{"formula": "BaScV2O8", "sg": "P-3m1", "xc": "r²SCAN", "magnetisation [T]": 0.059, "spin polarisation at Fermi level [%]": -100}